First-principles data

| compound | symmetry | system | theory | remark | surface energy γ [J m⁻²] |
|---|---|---|---|---|---|
| triclinic W7Ba8N24Te(11-1) | P1 | - | r2SCAN meta-GGA | may be polar | 0.78 |
| monoclinic Al3InN4(31-3) | Cm | - | r2SCAN meta-GGA | - | 1.99 |
| orthorhombic GaAgTeSe(102) | I2_12_12_1 | - | r2SCAN meta-GGA | - | 0.32 |
| orthorhombic LaOS(311) | Cmce | - | r²SCAN+rVV10 | - | 0.86 |
| cubic Pt2Zr4C(211) | Fd-3m | - | r2SCAN meta-GGA | - | 2.08 |
| Ta5Ga3 | I4/mcm | (101) surface | r2SCAN meta-GGA | - | 2.40 |
| SbPO2F6 | P-1 | (013) surface | r²SCAN+rVV10 | - | 0.14 |
| cubic AgCu4Zr(331) | F-43m | - | r²SCAN+rVV10 | - | 2.20 |
| Cd2Ge2AsP3 | C2 | (100) surface | r²SCAN+rVV10 | - | 0.91 |
| monoclinic Zr3ON(11-1) | C2/m | - | r2SCAN meta-GGA | - | 1.74 |
| BiTi8O7 | Cmmm | (010) surface | r2SCAN meta-GGA | - | 0.86 |
| hexagonal Zr2Hf3Sc(30-32) | P-62m | - | r2SCAN meta-GGA | - | 2.01 |